Computed values

gas-phase dissociation SiPhCl2⁻ → SiPhCl + Cl⁻
functional: ωB97M-V//ωB97X-D3(BJ)
remark: not checked against measurements
ΔE_diss(0 K): 2.01 eV

the gas-phase dissociation HfCpBr⁻ → HfBr⁻ + Cp
functional: ωB97M-V//ωB97X-D3(BJ)
remark: not checked against measurements
ΔE_diss(0 K): 4.79 eV

bond cleavage in the gas-phase Ru(O2CH) anion yielding neutral Ru and the O2CH anion
functional: ωB97M-V//ωB97X-D3(BJ)
remark: not checked against measurements; an atom's spin-orbit lowering may be too small
ΔE_diss(0 K): 1.47 eV

Ir(CO)⁺ formation via neutral loss of PH3 from Ir(CO)(PH3)⁺ in the gas phase
functional: ωB97M-V//ωB97X-D3(BJ)
remark: not checked against measurements; includes a large, rough spin-orbit shift
ΔE_diss(0 K): 2.49 eV

gas-phase dissociation Ir(MeCp)(C2H4)⁺ → Ir(C2H4)⁺ + MeCp
functional: ωB97M-V//ωB97X-D3(BJ)
remark: not checked against measurements
ΔE_diss(0 K): 4.66 eV

dissociation of InF⁻ into In⁻ and F in the gas phase
functional: ωB97M-V//ωB97X-D3(BJ)
remark: not checked against measurements; an atom's spin-orbit lowering may be too small
ΔE_diss(0 K): 5.30 eV

anion dissociation (HfCl4(CO)⁻ → HfCl3(CO)⁻ + Cl, gas phase)
functional: ωB97M-V//ωB97X-D3(BJ)
remark: not checked against measurements
ΔE_diss(0 K): 4.43 eV

gas-phase dissociation EtSH⁻ (in loosely held pieces) → CH2CH2SH + H⁻, parent molecule: ethanethiol
functional: ωB97M-V//ωB97X-D3(BJ)
remark: not checked against measurements; the ion is at best metastable
ΔE_diss(0 K): 2.81 eV

gas-phase dissociation Mo(O)EtCl⁻ (rearranged) → MoEtCl + O⁻
functional: ωB97M-V//ωB97X-D3(BJ)
remark: not checked against measurements
ΔE_diss(0 K): 7.22 eV

gas-phase dissociation Si(OEt)3⁺ → Si(OEt)2 + OEt⁺ (rearranged)
functional: ωB97M-V//ωB97X-D3(BJ)
remark: not checked against measurements
ΔE_diss(0 K): 3.19 eV

gas-phase dissociation ZrF4(py)⁺ (in loosely held pieces) → ZrF3(py)⁺ + F, py: pyridine
functional: ωB97M-V//ωB97X-D3(BJ)
remark: not checked against measurements
ΔE_diss(0 K): 2.21 eV

gas-phase dissociation Zn(OEt)2⁻ → Zn(OEt)⁻ + OEt
functional: ωB97M-V//ωB97X-D3(BJ)
remark: not checked against measurements; a structure keeps a stray imaginary mode
ΔE_diss(0 K): 2.20 eV

gas-phase dissociation Ru(PMe3)⁺ → Ru + PMe3⁺
functional: ωB97M-V//ωB97X-D3(BJ)
remark: not checked against measurements; an atom's spin-orbit lowering may be too small
ΔE_diss(0 K): 3.76 eV

anion dissociation (TaI2⁻ → TaI⁻ + I, gas phase)
functional: ωB97M-V//ωB97X-D3(BJ)
remark: not checked against measurements; includes a large, rough spin-orbit shift; a ground state's spin is unsure
ΔE_diss(0 K): 3.97 eV

the gas-phase dissociation SiHBrI⁻ → SiHBr + I⁻
functional: ωB97M-V//ωB97X-D3(BJ)
remark: not checked against measurements
ΔE_diss(0 K): 1.55 eV

formation of IrH2F⁺ by gas-phase elimination of atomic F from the rearranged molecular ion IrH2F2⁺
functional: ωB97M-V//ωB97X-D3(BJ)
remark: not checked against measurements
ΔE_diss(0 K): 4.19 eV

the gas-phase dissociation SnF(NH2)2⁻ → Sn(NH2)2⁻ + F
functional: ωB97M-V//ωB97X-D3(BJ)
remark: not checked against measurements
ΔE_diss(0 K): 5.65 eV

gas-phase dissociation ScMe3⁻ → ScMe2 + CH3⁻
functional: ωB97M-V//ωB97X-D3(BJ)
remark: not checked against measurements
ΔE_diss(0 K): 3.41 eV

gas-phase dissociation Al(NMe2)2⁺ → Al(NMe2)⁺ + NMe2
functional: ωB97M-V//ωB97X-D3(BJ)
remark: not checked against measurements; unsure, as CCSD(T) disagrees
ΔE_diss(0 K): 3.36 eV

the gas-phase dissociation PO2F⁻ → PO2⁻ + F
functional: ωB97M-V//ωB97X-D3(BJ)
remark: not checked against measurements
ΔE_diss(0 K): 3.63 eV

the gas-phase dissociation PHBr2⁻ → PBr2⁻ + H
functional: ωB97M-V//ωB97X-D3(BJ)
remark: not checked against measurements
ΔE_diss(0 K): 2.78 eV

gas-phase dissociation SnHEt3⁻ → SnEt3⁻ + H
functional: ωB97M-V//ωB97X-D3(BJ)
remark: not checked against measurements; the ion is at best metastable
ΔE_diss(0 K): 0.91 eV

anion dissociation (Co(O)H⁻ → CoO⁻ + H, gas phase)
functional: ωB97M-V//ωB97X-D3(BJ)
remark: not checked against measurements; a ground state's spin is unsure
ΔE_diss(0 K): 3.31 eV

gas-phase dissociation ZnCl2(C2H4)⁺ (in loosely held pieces) → ZnCl(C2H4)⁺ + Cl
functional: ωB97M-V//ωB97X-D3(BJ)
remark: not checked against measurements; DFT may falsely share the charge between the ion's pieces
ΔE_diss(0 K): 1.19 eV

MoBr2(CO)2⁺ formation via neutral loss of CO from MoBr2(CO)3⁺ in the gas phase
functional: ωB97M-V//ωB97X-D3(BJ)
remark: not checked against measurements; far from the other functionals
ΔE_diss(0 K): 1.07 eV

dissociation of Ru(NH2)⁺ into Ru and NH2⁺ in the gas phase
functional: ωB97M-V//ωB97X-D3(BJ)
remark: not checked against measurements; an atom's spin-orbit lowering may be too small
ΔE_diss(0 K): 6.62 eV

the gas-phase dissociation Si(GeH3)(OMe)3⁺ → Si(GeH3)(OMe)2 + OCH3⁺ (rearranged)
functional: ωB97M-V//ωB97X-D3(BJ)
remark: not checked against measurements
ΔE_diss(0 K): 3.72 eV

gas-phase dissociation InMe(NHMe)⁻ → In(NHMe) + CH3⁻
functional: ωB97M-V//ωB97X-D3(BJ)
remark: not checked against measurements
ΔE_diss(0 K): 2.33 eV

NbH + H⁺ dissociation channel of the isolated, rearranged NbH2⁺ ion
functional: ωB97M-V//ωB97X-D3(BJ)
remark: not checked against measurements
ΔE_diss(0 K): 9.19 eV

dissociation of gaseous WCl5(C2H4)⁻ into WCl5⁻ and C2H4
functional: ωB97M-V//ωB97X-D3(BJ)
remark: not checked against measurements; far from the other functionals
ΔE_diss(0 K): 0.37 eV

gas-phase fragmentation of the TeBr(NH2)⁻ anion to Br⁻ and neutral Te(NH2)
functional: ωB97M-V//ωB97X-D3(BJ)
remark: not checked against measurements
ΔE_diss(0 K): 0.53 eV

IrCl2Br2⁺ → IrCl2Br⁺ + Br (gas phase)
functional: ωB97M-V//ωB97X-D3(BJ)
remark: not checked against measurements; a ground state's spin is unsure
ΔE_diss(0 K): 2.01 eV